Calculated properties

1. ordered Hf₀.₅Zr₀.₅O₂ (Pc, monoclinic), W_Hf center, polar orthorhombic phase, Hf and Zr in alternate (001) planes, charge -2, spin 1, about C1 symmetry, nucleus: O with 2 Zr at 2.12 to 2.24 Å, 1 W at 2.18 Å and 1 Hf at 2.24 Å, 2.18 Å from the atom with the most spin: DD-PBE0 on HSE06 geometries (remark: this charge is never the stable one; the sign means little, as η is near 1) quadrupole coupling eQVzz/h of ¹⁷O 1.38 MHz